First-principles data

Crystal	Symmetry	Method	Result
C₁₈H₁₈Cl₂N₂	P2₁/c	r2SCAN + spin-orbit coupling	SOC-induced valence-band spin splitting 0.00 meV; k-linear spin-splitting coefficient of the valence band 0.00 eV Å; conduction band spin-splitting energy 0.00 meV; conduction-band spin-splitting coefficient α 0.00 eV Å
Cs2AgBiI6	Fm-3m	r2SCAN + spin-orbit coupling	SOC-induced valence-band spin splitting 0.00 meV; k-linear spin-splitting coefficient of the valence band 0.00 eV Å; conduction band spin-splitting energy 0.00 meV; conduction-band spin-splitting coefficient α 0.00 eV Å
CdCN₃H₆Br₃	C2/c	r2SCAN + spin-orbit coupling	SOC-induced valence-band spin splitting 0.00 meV; k-linear spin-splitting coefficient of the valence band 0.00 eV Å; conduction band spin-splitting energy 0.00 meV; conduction-band spin-splitting coefficient α 0.00 eV Å
Sr₂Al₆O₁₁	Pnnm	r2SCAN + spin-orbit coupling	SOC-induced valence-band spin splitting 0.00 meV; k-linear spin-splitting coefficient of the valence band 0.00 eV Å; conduction band spin-splitting energy 0.00 meV; conduction-band spin-splitting coefficient α 0.00 eV Å
C18H17BrOTi	P-1	r2SCAN + spin-orbit coupling	SOC-induced valence-band spin splitting 0.00 meV; k-linear spin-splitting coefficient of the valence band 0.00 eV Å; conduction band spin-splitting energy 0.00 meV; conduction-band spin-splitting coefficient α 0.00 eV Å
Zn₂InAsO₆	C2/c	r2SCAN + spin-orbit coupling	SOC-induced valence-band spin splitting 0.00 meV; k-linear spin-splitting coefficient of the valence band 0.00 eV Å; conduction band spin-splitting energy 0.00 meV; conduction-band spin-splitting coefficient α 0.00 eV Å
K₂NaZnB₅O₁₀	C2/c	r2SCAN + spin-orbit coupling	SOC-induced valence-band spin splitting 0.00 meV; k-linear spin-splitting coefficient of the valence band 0.00 eV Å; conduction band spin-splitting energy 0.00 meV; conduction-band spin-splitting coefficient α 0.00 eV Å
C₁₉H₁₆N₂OS	P1	r2SCAN + spin-orbit coupling	SOC-induced valence-band spin splitting 0.00 meV; conduction band spin-splitting energy 0.00 meV
Tl₂Sr₃Cl₈	C2/m	r2SCAN + spin-orbit coupling	SOC-induced valence-band spin splitting 0.00 meV; k-linear spin-splitting coefficient of the valence band 0.00 eV Å; conduction band spin-splitting energy 0.00 meV; conduction-band spin-splitting coefficient α 0.00 eV Å
C14H15NO3	P21	r2SCAN + spin-orbit coupling	SOC-induced valence-band spin splitting 0.00 meV; conduction band spin-splitting energy 0.00 meV
AgBrCl₆	P1̄	r2SCAN + spin-orbit coupling	SOC-induced valence-band spin splitting 0.00 meV; k-linear spin-splitting coefficient of the valence band 0.00 eV Å; conduction band spin-splitting energy 0.00 meV; conduction-band spin-splitting coefficient α 0.00 eV Å
BaP6N12H4	Fmm2	r2SCAN + spin-orbit coupling	SOC-induced valence-band spin splitting 0.00 meV; conduction band spin-splitting energy 0.00 meV
C14H22Cl4N4	P-1	r2SCAN + spin-orbit coupling	SOC-induced valence-band spin splitting 0.00 meV; k-linear spin-splitting coefficient of the valence band 0.00 eV Å; conduction band spin-splitting energy 0.00 meV; conduction-band spin-splitting coefficient α 0.00 eV Å
Cs₃Na₂CuAs₂	P6₃/mmc	r2SCAN + spin-orbit coupling	SOC-induced valence-band spin splitting 0.00 meV; k-linear spin-splitting coefficient of the valence band 0.00 eV Å; conduction band spin-splitting energy 0.00 meV; conduction-band spin-splitting coefficient α 0.00 eV Å
AuInSnS3	Cmcm	r2SCAN + spin-orbit coupling	SOC-induced valence-band spin splitting 0.00 meV; k-linear spin-splitting coefficient of the valence band 0.00 eV Å; conduction band spin-splitting energy 0.00 meV; conduction-band spin-splitting coefficient α 0.00 eV Å
C17H12F12N12	I-4	r2SCAN + spin-orbit coupling	SOC-induced valence-band spin splitting 0.00 meV; conduction band spin-splitting energy 0.00 meV